First-principles data

At the r2SCAN+rVV10 level, atomic H adsorbed on amorphous SiO2 with 2.1 OSiMe3 and 2.1 OH per nm² (coverage 0.69 per nm²) (remark: one small patch, and a learned potential made the glass; the surface is metastable, as it has a lower form; at best metastable, as a reacted form is lower in r2SCAN+rVV10) shows a deformation energy of the surface of 0.00 eV, an interaction energy of the deformed adsorbate and surface of -0.11 eV, a nonlocal dispersion term of the adsorption energy of -0.05 eV, a zero-point energy change on adsorption of 0.04 eV and a highest harmonic wavenumber of the adsorbate of 286 cm-1. According to r2SCAN+rVV10, Hf(NEt2)4 adsorbed on hydroxylated monoclinic HfO2(-111), with 2.3 terminal OH and 2.3 bridging OH per nm² (coverage 0.57 per nm², intact) (remark: at best metastable, as a reacted form is lower in r2SCAN+rVV10) has a deformation energy of the surface of 0.42 eV, a deformation energy of the adsorbate of 0.85 eV, an interaction energy of the deformed adsorbate and surface of -2.99 eV and a nonlocal dispersion term of the adsorption energy of -1.18 eV. According to r2SCAN+rVV10, SiMe3(NHSiMe3) adsorbed on fluorinated monoclinic ZrO2(-111), with 18.0 F per nm² (coverage 0.75 per nm², intact) (remark: the surface is metastable, as it has a lower form; a bond of the surface opens) has a deformation energy of the surface of 1.62 eV, a deformation energy of the adsorbate of 0.78 eV, an interaction energy of the deformed adsorbate and surface of -3.24 eV and a nonlocal dispersion term of the adsorption energy of -0.48 eV. According to r2SCAN+rVV10, ZnEt2 adsorbed on amorphous Al2O3 with 7.2 OH per nm² (coverage 0.45 per nm², intact) (remark: one small patch, and a learned potential made the glass; the surface is metastable, as it has a lower form; at best metastable, as a reacted form is lower in r2SCAN+rVV10) has a deformation energy of the surface of 0.15 eV, a deformation energy of the adsorbate of 0.15 eV, an interaction energy of the deformed adsorbate and surface of -1.40 eV and a nonlocal dispersion term of the adsorption energy of -0.48 eV. At the r2SCAN+rVV10 level, Ti(OiPr)4 adsorbed on β-Si3N4(0001) with 6.0 NH2 and 6.0 NH per nm² (coverage 0.67 per nm², intact) shows a deformation energy of the surface of 0.28 eV, a deformation energy of the adsorbate of 0.59 eV, an interaction energy of the deformed adsorbate and surface of -1.99 eV and a nonlocal dispersion term of the adsorption energy of -0.79 eV. According to r2SCAN+rVV10, SiMe3(OMe) adsorbed on bare Cu2O(111) (coverage 0.81 per nm², intact) has a deformation energy of the surface of 0.42 eV, a deformation energy of the adsorbate of 0.16 eV, an interaction energy of the deformed adsorbate and surface of -1.82 eV and a nonlocal dispersion term of the adsorption energy of -0.44 eV. According to r2SCAN+rVV10, Ru(0001) with adsorbed SO₂ and no other surface species or termination layer (coverage 0.99 per nm², intact) has a deformation energy of the surface of 0.10 eV, a deformation energy of the adsorbate of 1.00 eV, an interaction energy of the deformed adsorbate and surface of -3.61 eV, a nonlocal dispersion term of the adsorption energy of -0.34 eV, a zero-point energy change on adsorption of 0.03 eV and a highest harmonic wavenumber of the adsorbate of 827 cm-1. At the r2SCAN+rVV10 level, AlMe3 adsorbed on a free monolayer of MoS2 (coverage 0.72 per nm², intact) shows a deformation energy of the surface of 0.01 eV, a deformation energy of the adsorbate of 0.11 eV, an interaction energy of the deformed adsorbate and surface of -0.66 eV and a nonlocal dispersion term of the adsorption energy of -0.34 eV. According to r2SCAN+rVV10, HCl on 1 ML fcc-site H preadsorbed on Co(0001) (coverage 1.19 per nm², intact) has a deformation energy of the surface of 0.00 eV, a deformation energy of the adsorbate of 0.00 eV, an interaction energy of the deformed adsorbate and surface of -0.17 eV, a nonlocal dispersion term of the adsorption energy of -0.10 eV, a zero-point energy change on adsorption of 0.00 eV and a highest harmonic wavenumber of the adsorbate of 2857 cm-1. At the r2SCAN+rVV10 level, (3-dimethylaminopropyl)dimethylindium adsorbed on hydroxylated wurtzite ZnO(10-10), with 3.0 terminal OH, 3.0 bridging OH and 3.0 H2O per nm² (coverage 0.75 per nm², intact) shows a deformation energy of the surface of 0.06 eV, a deformation energy of the adsorbate of 0.09 eV, an interaction energy of the deformed adsorbate and surface of -1.00 eV and a nonlocal dispersion term of the adsorption energy of -0.49 eV. According to r2SCAN+rVV10, CH4 adsorbed on bare Ir(111) (coverage 0.98 per nm², intact) has a deformation energy of the surface of 0.00 eV, a deformation energy of the adsorbate of 0.00 eV, an interaction energy of the deformed adsorbate and surface of -0.19 eV, a nonlocal dispersion term of the adsorption energy of -0.14 eV, a zero-point energy change on adsorption of 0.01 eV and a highest harmonic wavenumber of the adsorbate of 3135 cm-1. At the r2SCAN+rVV10 level, SiCl₂ on the 2×1 reconstructed Si(100) surface terminated by one H per dimer atom (coverage 0.85 per nm², intact) (remark: at best metastable, as a reacted form is lower in r2SCAN+rVV10) shows a deformation energy of the surface of 0.04 eV, a deformation energy of the adsorbate of 0.01 eV, an interaction energy of the deformed adsorbate and surface of -0.68 eV, a nonlocal dispersion term of the adsorption energy of -0.32 eV, a zero-point energy change on adsorption of 0.03 eV and a highest harmonic wavenumber of the adsorbate of 477 cm-1.